Simulation summary

We ran DFT-r2SCAN on HgVO3 in No. 12 and found that its electronic permittivity is 5.60. When BaAc2BeO5 in No. 140 is calculated with DFT-PBEsol, the electronic permittivity is 4.62, the lowest optical vibration at Γ is 8 cm⁻¹, the highest vibration at Γ, with the longitudinal shift is 735 cm⁻¹ and the mean frequency of the polar vibrations is 147 cm⁻¹. We ran DFT-r2SCAN on P2S3 in C2 and found that its electronic permittivity is 5.72. When Ti3O4(OH)4 in C2 is calculated with DFT-r2SCAN, the electronic permittivity is 5.13, the lowest optical vibration is 80 cm⁻¹, the highest vibration at Γ, with the longitudinal shift is 3583 cm⁻¹, the largest principal refractive index is 2.40 and the largest principal Born charge of Ti is 7.39 e. When KCdScTe3 in No. 63 is calculated with DFT-r2SCAN, the electronic permittivity is 7.18, the lowest optical vibration is 34 cm⁻¹, the highest vibration at Γ, with the longitudinal shift is 230 cm⁻¹, the largest principal refractive index is 2.88 and the largest principal Born charge of Sc is 5.03 e. We ran DFT-r2SCAN on GaS in No. 12 and found that its electronic permittivity is 5.83. Measurements on GaS (hexagonal, P63/mmc) find an electronic permittivity of 6.7 (in the basal plane). We ran DFT-r2SCAN on SbSeBr in Pnma and found that its electronic permittivity is 8.17. We ran DFT-r2SCAN on K3BAs2 in C2/c and found that its electronic permittivity is 4.34. We ran DFT-r2SCAN on Sr2YSbO6 in No. 225 and found that its electronic permittivity is 3.67. When BiSbS2I2 in No. 31 is calculated with DFT-r2SCAN, the electronic permittivity is 8.05, the lowest optical vibration at Γ is 17 cm⁻¹, the highest vibration at Γ, with the longitudinal shift is 330 cm⁻¹ and the mean frequency of the polar vibrations is 17 cm⁻¹. When NaTlBa2Te4 in I-42m is calculated with DFT-r2SCAN, the electronic permittivity is 8.16, the lowest optical vibration at Γ is 46 cm⁻¹, the highest vibration at Γ, with the longitudinal shift is 154 cm⁻¹, the mean Born charge of Tl is 2.97 e and the largest principal refractive index is 2.87. We ran DFT-r2SCAN on RbScAs2O7 in No. 14 and found that its electronic permittivity is 2.85, its lowest optical vibration at Γ is -8 cm⁻¹ and its highest vibration at Γ, with the longitudinal shift is 1012 cm⁻¹.